Simulation summary

Compound  Symmetry  Functional  Remark  Enthalpy of mixing ΔH_mix from the I4/mcm end members FeSn2 and CoSn2 [meV per atom]
Fe3CoSn8  No. 89  vdW-DF-C09  not the ground state; doubtful: it includes the strain energy of another functional's geometry  19.62